formula	space group	case	theory	remark	result
Cd4ZnS4Se	Imm2	-	DFT-r2SCAN	-	ΔE_f -0.8 eV atom⁻¹
CaAg2Ga2	P4/nmm	-	DFT-r2SCAN	doubtful: it includes the strain energy of another functional's geometry	ΔE_f -0.3 eV atom⁻¹
Au2AgIn	I-4m2	(100) surface, 6.1 Å film	r²SCAN+SOC	-	work function 4.5 eV
Cs2KRbCa4Bi4	I4mm	-	DFT (LDA)	-	polycrystalline transverse sound velocity 1.375 km s⁻¹; elastic-constant Debye temperature T_D 133.1 K